Relaxed structures from a DFT study of the aqueous oxidation of the Ge-H bond of GeH3-H by H2SO5; 3 further explicit waters, its parts already together, one-step oxidation

They can include metastable forms and fragments. Learned potentials proposed many of the starting structures.

The reactants' complex (1 Ge, 12 H, 8 O and 1 S atoms, singlet), relaxed in B3LYP-D4 in a continuum of water:
22
pbc="F F F"
Ge -0.573 2.023 1.992
H -1.854 2.065 1.142
O -0.452 -2.063 1.14
O -1.172 -1.055 0.409
S -1.66 -1.627 -1.073
O -2.181 -0.384 -1.615
O -0.441 -2.105 -1.73
O -2.628 -2.669 -0.832
O 1.959 -0.769 0.893
O -0.051 1.58 -1.943
O 1.55 -0.375 -1.641
H -0.587 0.785 2.903
H -0.488 3.296 2.855
H 0.654 1.962 1.063
H 0.47 -1.693 1.101
H -0.893 1.086 -1.862
H 1.923 0.045 1.424
H 2.786 -1.213 1.146
H 0.998 0.498 -1.751
H -0.037 2.179 -1.178
H 0.872 -1.106 -1.784
H 1.805 -0.46 -0.66

The products' complex (1 Ge, 12 H, 8 O and 1 S atoms, singlet), relaxed in B3LYP-D4 in a continuum of water:
22
pbc="F F F"
Ge 2.834 0.522 0.495
H 0.029 1.733 0.031
O -0.735 2.222 0.411
O 1.276 0.544 -0.555
S 0.907 -0.573 -1.621
O 2.063 -0.727 -2.49
O -0.271 -0.031 -2.298
O 0.607 -1.788 -0.854
O -2.181 0.199 1.052
O -2.788 -0.499 -1.333
O -0.441 -1.581 1.664
H 2.471 1.582 1.533
H 3.962 0.917 -0.459
H 2.936 -0.904 1.039
H -1.898 -0.398 -1.75
H -0.371 2.732 1.152
H -1.64 1.052 0.87
H -1.497 -0.504 1.366
H -2.497 -0.117 0.123
H -3.015 -1.438 -1.424
H 0.249 -1.247 2.259
H 0 -1.695 0.788
